Task: estimate the PBEsol+D3 result for Sr3AsSb (Pmmn, orthorhombic).
Answer: formation energy from the elements -1.21 eV/atom

Q: What does MACE-MPA-0 (machine-learned potential) give for Zn substituting for Pd in HfPd (Cmcm) (1 in 12)?
A: The substitutional energy is 1.13 eV.

Q: What does HSE06+D3(BJ) give for an atomically thin sheet of Po3Bi2 (R-3m, rhombohedral) (3L)?
A: The calculated E_gap is 0.33 eV.

Task: estimate the PBEsol+DMFT result for NiSiP2 (P3m1).
Answer: largest local d moment surviving at long times in the paramagnet 0.072 μ_B and largest instantaneous d-shell moment m_inst 1.012 μ_B

Q: What does HSE06 give for a neutral cobalt vacancy in CoAl3 (P-3m1, trigonal) (supercell size: 36 atoms) (remark: doubtful: the run may have ended in a false, metastable or unconverged electronic or spin state)?
A: The DOS within ~0.4 eV of EF is 0.319 states/eV per atom, the spin polarisation in the vicinity of the Fermi level is -3.06 %, the total spin moment ms of the cell is 9.404 μ_B and the highest spin magnetic moment among all atomic sites is 1.719 μ_B.

Q: What does r2SCAN give for neutral carbon in an interstitial position in MgRh2Al (Fm-3m, cubic) (pure-element reservoirs, 32-atom supercell)?
A: The defect formation enthalpy ΔHf is 2.90 eV.

Task: estimate the SevenNet-0 (machine-learned potential) result for the (111) surface of AuAg3In8 (Pm-3m) (7.6 Å film).
Answer: surface energy per unit area 0.38 J m⁻²

Q: What does r2SCAN give for Ba4SnTe3S12 (Pm, monoclinic)?
A: The effective mass of electrons is 0.81 m0.

Q: What does r2SCAN give for a (010) film of La2YRhPd2Sn3 (about 13 Å thick ({10-10} on the underlying hexagonal axes))?
A: The DOS within ~0.2 eV of EF is 0.494 states/eV per atom.

Task: estimate the PBEsol result for Co3CuAu5In6 (Cm, monoclinic) (close dopant pair).
Answer: shortest Cu–Cu distance 2.605 angstrom

Q: What does r2SCAN give for a (010)-oriented SrAu2AgGe surface (Imm2, orthorhombic) (9.0 Å thick layer)?
A: The surface energy per unit area is 0.79 J m⁻².

Task: estimate the r2SCAN result for a (110)-oriented Hf5VRu4 surface (P4/mmm, tetragonal) (9.1 Å thick layer) (remark: doubtful).
Answer: DOS within ~0.2 eV of EF 0.583 states/eV per atom, spin polarisation in the vicinity of the Fermi level 3.14 % and highest spin magnetic moment among all atomic sites 2.724 μ_B

Task: estimate the r2SCAN result for the (010) surface of Ca3Sc2HfAs6 (C2/m) (11.8 Å film).
Answer: electron affinity (EA) 3.51 eV

Q: What does HSE06 give for neutral sulfur on the hafnium site in a sheet of Hf2TiS6 (supercell size: 36 atoms) (remark: doubtful)?
A: The electron affinity (EA) is 5.01 eV.

Q: What does PET-OMat-S (machine-learned potential) give for Ti8Ru5Ir (P1)?
A: The Voigt–Reuss–Hill shear modulus is 85.76 GPa, the VRH-averaged elastic modulus E is 223.6 GPa, the highest Gamma-point phonon wavenumber of the calculated cell is 310.2 cm⁻¹, the E_mix (ref. Ti4Ir3 and Ti4Ru3, both R-3) is -17.15 meV per atom, the Poisson's ratio (Voigt–Reuss–Hill average) is 0.304 and the longitudinal wave speed cL in a polycrystal is 5.949 km s⁻¹.

Task: estimate the r2SCAN result for Cu substituting for Ru in RuRh2Pd (P4/mmm) (1 in 8).
Answer: DOS within ~0.4 eV of EF 1.161 states/eV per atom

Q: What does r2SCAN give for a calcium substitutional on barium in Ba2ZnSn (Fm-3m, cubic) (1 in every 16 substituted)?
A: The cell length a is 8.334 angstrom, the average distance from the dopant site to its 8 nearest neighbors is 3.395 angstrom and the change in average atomic volume is -1.816 %.

Task: estimate the HSE06 result for a (001)-oriented Sr2SiF8 surface (C2/m, monoclinic) (4.4 Å thick layer).
Answer: calculated minimum direct band gap 8.272 eV

Task: estimate the PET-OMAD-S (machine-learned potential) result for ordered Cd0.2Hg0.2Mg0.5Zn0.1Se (Pm, monoclinic).
Answer: formation energy from the elements -0.82 eV/atom

Q: What does PET-MAD-S 1.6 (machine-learned potential) give for a (100)-oriented ordered Cd0.4Zn0.6S surface (C2, monoclinic) (17.6 Å thick layer)?
A: The surface energy per unit area is 0.91 J m⁻².

Task: estimate the PET-OMat-S (machine-learned potential) result for a tin substitutional on gallium in MnRuCoGa (F-43m, cubic) (1 in every 8 substituted).
Answer: substitutional energy 0.72 eV

Task: estimate the HSE06 result for a (11-20)-oriented TiAuAl surface (P-6m2, hexagonal) (4.3 Å thick layer).
Answer: calculated E_gap 0.00 eV

Task: estimate the optB86b-vdW result for Ti2NbRh3 (P4/mmm, tetragonal).
Answer: DOS within ~0.4 eV of EF 0.989 states/eV per atom

Q: What does r2SCAN give for the (100) surface of TaNbNi (Fddd) (6.3 Å film)?
A: The average distance from each atom to its closest neighbor is 2.507 angstrom, the geometric slab thickness excluding atomic radii is 4.975 angstrom and the minimum atomic pair distance r_min is 2.429 angstrom.

Q: What does PBEsol give for Sc2S (P63mc, hexagonal)?
A: The DOS within ~0.4 eV of EF is 0.937 states/eV per atom.

Task: estimate the PBEsol result for Cd5Zn2Se7 (R3m).
Answer: formation energy from the elements -0.58 eV/atom

Q: What does r2SCAN give for a neutral fluorine vacancy (site 1 of 3) in MgMoF5 (C2/c, monoclinic) (supercell size: 28 atoms) (remark: not the ground state; doubtful: the run may have ended in a false, metastable or unconverged electronic or spin state)?
A: The average displacement of first-nearest-neighbor atoms away from the defect site is -0.274 angstrom and the maximum atomic displacement in the host lattice is 0.515 angstrom.

Q: What does PBEsol give for NaFeO6I (P312, trigonal)?
A: The average volume per atom is 12.5 Å³/atom.

Task: estimate the r2SCAN result for a gallium substitutional on copper in Pd6AuCu2Sn3 (Pmmm, orthorhombic) (25% Ga-doped).
Answer: cell length a 3.627 angstrom, b-axis length 4.168 angstrom, unit cell dimension c 12.77 angstrom, average distance from the dopant site to its 12 nearest neighbors 2.825 angstrom and change in average atomic volume 1.498 %

Task: estimate the r2SCAN result for ScCoPtGa (F-43m, cubic).
Answer: DOS within ~0.2 eV of EF 0.256 states/eV per atom, average band velocity magnitude at EF 6.387 10⁵ m/s, spin polarisation in the vicinity of the Fermi level 64.28 % and highest spin magnetic moment among all atomic sites 1.386 μ_B

Q: What does HISS give for CdAs2 (Pna21)?
A: The calculated E_gap is 1.88 eV.
Experiment gives CdAs2 (I4122) a band gap of 1.0 eV (approximate value, crystalline).

Task: estimate the r2SCAN result for CaZnPH (R-3m, rhombohedral).
Answer: cell length a 4.008 angstrom and unit cell dimension c 28.68 angstrom